Simulation summary

Formula, System, Method, Remark, Result
amorphous SiO_x network with stoichiometry x = 1.5 (represented by Si44O66), "reaction Si-O + H2 → Si-H + H-O of one molecule with one Si-O bond, at one 1.63 Å bond picked as typical, with the attacked Si bonded to 3 O and 1 Si, and the leaving O to 2 Si at an angle of 146° to the bond, with the molecule beside it, before it reacts", r2SCAN+rVV10, the glass is a bond-switching model, Bader charge of the attacked Si 2.44 e; Bader charge of the leaving O -1.65 e; Bader charge of the molecule's attacking H -0.01 e; Bader charge of the transferred H 0.01 e
H12Si108 model of a-Si:H with 10% H, "reaction Si-H + HCl → Si-Cl + H2 of one molecule with one Si-H bond, at one 1.5 Å bond picked as typical, with the attacked Si bonded to H at 1.50, Si at 2.33, Si at 2.35 and Si at 2.48 Å, and the leaving H to 1 Si, at the transition state", r2SCAN+rVV10, a learned potential made the glass, Bader charge of the attacked Si 0.12 e; Bader charge of the leaving H -0.23 e; Bader charge of the molecule's Cl -0.66 e; Bader charge of the transferred H 0.13 e
vitreous Hf2Si2O5N2, "reaction Si-N + HCl → Si-Cl + H-N of one molecule with one Si-N bond, at one 1.7 Å bond picked as typical, with the attacked Si bonded to 2 O and 2 N, and the leaving N to 3 Si at angles of 122° and 123° to the bond, before the molecule comes", r2SCAN+rVV10, a learned potential made the glass, Bader charge of the attacked Si 3.18 e; Bader charge of the leaving N -2.33 e
vitreous Zn2SiO4, "reaction Si-O + CH3OH → Si-OCH3 + H-O of one molecule with one Si-O bond, at the TS of a bond of 1.66 Å taken as typical, attacked Si having 4 O neighbours, leaving O having 2 Si and 1 Zn neighbours at 120° and 121° from the bond", r2SCAN+rVV10, a learned potential made the glass; other bonds change too; a higher saddle may lie on the way, Bader charge of the attacked Si 3.21 e; Bader charge of the leaving O -1.51 e; Bader charge of the molecule's O -1.36 e; Bader charge of the transferred H 0.68 e
amorphous SiOₓ with x = 1.75 (modelled as Si40O70), "reaction Si-Si + H2 → Si-H + H-Si of one molecule with one Si-Si bond, at one 2.33 Å bond picked for a low transition state and as typical, with the attacked Si bonded to 3 O and 1 Si, and the leaving Si to 2 O and 2 Si at angles of 103°, 113° and 114° to the bond, at the transition state", r2SCAN+rVV10, the glass is a bond-switching model; other bonds change too, Bader charge of the attacked Si 2.96 e; Bader charge of the leaving Si 2.40 e; Bader charge of the molecule's attacking H -0.71 e; Bader charge of the transferred H -0.49 e
organosilicate glass (SiCOH) with one methyl group to each Si (modelled as Si22C22O33H66), "reaction Si-CH3 + CH3OH → Si-OCH3 + CH4 of one molecule with one Si-CH3 bond, at one 1.86 Å bond picked as typical, with the attacked Si bonded to 2 O and 2 C, and the leaving C to 3 H and 1 Si at angles of 110°, 111° and 112° to the bond, before the molecule comes", r2SCAN+rVV10, the glass is a bond-switching model, Bader charge of the attacked Si 3.04 e; Bader charge of the leaving C -0.75 e
densified a-SiO2, "reaction Si-O + NH3 → Si-NH2 + H-O of one molecule with one Si-O bond, product of attack on Si with 4 O ligands, at one bond of length 1.64 Å selected for a low TS, leaving O attached to 2 Si at 122° relative to the bond", r2SCAN+rVV10, the glass is a bond-switching model, Bader charge of the attacked Si 3.22 e; Bader charge of the leaving O -1.50 e; Bader charge of the molecule's N -1.63 e; Bader charge of the transferred H 0.66 e
hydrogenated amorphous silicon carbonitride (SiCN:H) with 21% H (modelled as Si46N32C26H28), "reaction Si-H + HBr → Si-Br + H2 of one molecule with one Si-H bond, at one 1.5 Å bond picked as typical, with the attacked Si bonded to H at 1.50, C at 1.82, C at 1.84 and C at 1.88 Å, and the leaving H to 1 Si, before the molecule comes", r2SCAN+rVV10, the glass is a bond-switching model, Bader charge of the attacked Si 2.76 e; Bader charge of the leaving H -0.68 e
vitreous La2Si2O7, "reaction Si-O + NH3 → Si-NH2 + H-O of one molecule with one Si-O bond, at one 1.63 Å bond picked for a low transition state, with the attacked Si bonded to 4 O, and the leaving O to 1 Si and 2 La at angles of 100° and 130° to the bond, before the molecule comes", r2SCAN+rVV10, a learned potential made the glass, Bader charge of the attacked Si 3.22 e; Bader charge of the leaving O -1.53 e
amorphous SiOCN with 11% H (modelled as Si40O40N18C10H14), "reaction Si-O + H2S → Si-SH + H-O of one molecule with one Si-O bond, at one 1.63 Å bond picked for a low transition state, with the attacked Si bonded to 4 O, and the leaving O to 2 Si at an angle of 156° to the bond, in the product", r2SCAN+rVV10, the glass is a bond-switching model, Bader charge of the attacked Si 3.10 e; Bader charge of the leaving O -1.50 e; Bader charge of the molecule's S -0.64 e; Bader charge of the transferred H 0.68 e
CH2-bridged OSG (SiCOH) with CH2 at 25% of the bridging sites (modeled as Si32C16O48H32), "reaction Si-C + HBr → Si-Br + H-C of one molecule with one Si-C bond, product configuration for a single 1.87 Å bond chosen for a low saddle-point energy, initial neighbours 2 O and 2 C for the attacked Si, 2 H and 2 Si for the leaving C, angles to the bond at the latter 108°, 108° and 120°", r2SCAN+rVV10, the glass is a bond-switching model, Bader charge of the attacked Si 3.00 e; Bader charge of the leaving C -0.76 e; Bader charge of the molecule's Br -0.70 e; Bader charge of the transferred H 0.05 e